B<sub>2</sub>ClO<sub>4</sub>Pr (space group P-1, triclinic), (001)-oriented surface; r²SCAN+rVV10; surface energy per unit area: 0.43 J/m²